{"formula": "trigonal AlSCl", "sg": "P3m1, #156", "case": "+1% strain applied along the [11̄00] axis", "xc": "DFT-LDA", "energy relative to the unstrained cell [meV/atom]": 0.385, "uniaxial stress, positive in tension [GPa]": 0.814}
{"formula": "orthorhombic Na₃HF₂", "sg": "Immm, #71", "case": "+0.8% strain applied along the [001] axis", "xc": "GGA-PBEsol", "energy relative to the unstrained cell [meV/atom]": 0.160, "uniaxial stress, positive in tension [GPa]": 0.500}
{"formula": "monoclinic bismuth niobate (BiNbO₄)", "sg": "C2/c, #15", "case": "under biaxial strain of +2% in the (001) plane, other dimensions fixed", "xc": "GGA-PBEsol", "energy relative to the unstrained cell [meV/atom]": 9.009, "mean in-plane stress, positive in tension [GPa]": 5.166}
{"formula": "Cd2Zn3S2Se3", "sg": "Imm2", "case": "-1.5% uniaxial strain along [010]", "xc": "r2SCAN meta-GGA", "energy relative to the unstrained cell [meV/atom]": 1.149, "uniaxial stress, positive in tension [GPa]": -1.043}
{"formula": "rhombohedral InGaN₂", "sg": "R3m, #160", "case": "-1% (0001) biaxial strain", "xc": "GFN1-xTB (tight binding)", "energy relative to the unstrained cell [meV/atom]": 1.427, "mean in-plane stress, positive in tension [GPa]": -1.600}
{"formula": "VCoGe", "sg": "P63/mmc", "case": "-1.6% biaxial strain in the (0001) plane", "xc": "AM05", "energy relative to the unstrained cell [meV/atom]": 9.122, "mean in-plane stress, positive in tension [GPa]": -7.445}
{"formula": "Mg3Zn3S2Te3Se", "sg": "Cm", "case": "+1% uniaxial strain along [010]", "xc": "GGA-PBEsol", "energy relative to the unstrained cell [meV/atom]": 0.447, "uniaxial stress, positive in tension [GPa]": 0.549}
{"formula": "monoclinic LaY₃Pd₄O₁₀", "sg": "Pm, #6", "case": "+2.4% (001) biaxial strain", "xc": "PET-MAD-S 1.6 (machine-learned potential)", "energy relative to the unstrained cell [meV/atom]": 9.729, "mean in-plane stress, positive in tension [GPa]": 4.721}